PBE0 gives MgO [Fm-3m] a theoretical min. direct gap of 7.242 eV. In the lab, MgO (Fm-3m) shows a band gap of 7.8 eV (direct). PET-OMat-S (machine-learned potential) predicts that trigonal Au5Ag6In3 [P3m1] (remark: without LO-TO splitting) has a highest-frequency Γ mode without LO–TO splitting of 153 cm-1. MACE-MPA-0 (machine-learned potential) gives hexagonal MoPdGe [P-62m] (remark: doubtful: it relaxed to a cell whose proportions differ from the given one's by over 8%; without LO-TO splitting) a highest-frequency Γ mode without LO–TO splitting of 241 cm-1. HSE06@PBE gives tetragonal BaZrO2Se [P4/mmm] a theoretical min. direct gap of 3.318 eV. PET-OMAD-S (machine-learned potential) gives TaVP2 [C2] (-1% biaxial strain in the (001) plane) a V/N of 14.1 A^3/atom. PBE predicts that tetragonal TaNbO5 [I4mm] (at 6 GPa) has a lattice parameter a of 5.249 angstrom, a c-axis length of 9.352 angstrom, a density ρ of 4.560 g/cc, a mean nearest-neighbour (NN) spacing of 1.890 angstrom, a shortest O nearest-neighbour distance of 1.864 angstrom and a longest O–X distance (X = first-shell neighbor) of 1.921 angstrom. PBE gives α-Co [P63/mmc] a net magnetization of 1.60 Bohr magnetons per atom. Experimentally, Co (P63/mmc) has a saturation moment per atom of 1.72 μB (from saturation magnetisation). SCAN predicts that bcc Sn (at 0.5 GPa) has a density of states at the Fermi level of 0.567 states/eV per atom and an average vF of 15.37 10⁵ m/s. rev-vdW-DF2 predicts that tetragonal Al2Au [I4/mcm] (at 9 GPa) has a theoretical energy gap of 0.00 eV. Measurements on Al2Au (Fm-3m) at ambient pressure find a band gap of 0 eV (a metal, no gap). optB88-vdW predicts that cristobalite-type GeO2 [P41212] has a theoretical min. direct gap of 3.040 eV. As measured, GeO2 (rutile, P42/mnm) has a band gap of 4.6 eV. GFN1-xTB (tight binding) predicts that monoclinic Nb2Se3 [P21/m] has a density of states within about 0.2 eV of the Fermi energy of 0.940 states/eV per atom. PET-OMat-S (machine-learned potential) gives rhombohedral ScBiAl2O6 [R3] a V/N of 10.7 A^3/atom. optB88-vdW gives monoclinic TiWMo2Se6Te2 [Cm] a density of states within about 0.4 eV of the Fermi energy of 0.354 states/eV per atom. PBE gives tetragonal HfGeO4 [P-4m2] an electron effective mass of 0.23 m_0. PBE gives monoclinic NiAl4 [C2/m] a density of states within about 0.2 eV of the Fermi energy of 0.376 states/eV per atom. PBE predicts that AlNbO4 [P21] (on the lattice of ScNbO4) has an electron effective mass of 2.39 m_0.